DFT results

Nb2TiMoN4 in P-3m1, #164, Mn dopant on a Ti site, 1 of 4 replaced; DFT-PBE (remark: doubtful); substitution energy 2.03 eV